DFT results

Task: estimate the PBEsol on HSE06 geometries result for C on O's site next to Si on Hf's site in monoclinic HfO2 (P21/c) (charge -1, spin 1/2, on the O site with 4 Hf at a mean 2.20 Å, about C1 symmetry, nucleus: Hf with 6 O at 2.02 to 2.31 Å and 1 C at 2.33 Å, 2.33 Å from the atom with the most spin) (remark: this charge is never the stable one).
Answer: net spin on the atom (in its Voronoi cell) 0.022 electrons